First-principles data

Calculations on an As dangling bond (backed by one Al, one Ga and one In) with added O near the interface of Al2O3 on As-terminated In0.5Ga0.5As(001) (0.8 Å into the In0.5Ga0.5As from interface 2, the lower As-terminated (001) face of In0.5Ga0.5As against Al2O3) with TASK (remark: one site in one model; shallow levels aren't counted; a lower structure may be missing; the passivant also bonds to other atoms) yield a stable charge with the Fermi level at the VBM of In0.5Ga0.5As of 1 e and a stable charge with the Fermi level at the CBM of In0.5Ga0.5As of -1 e.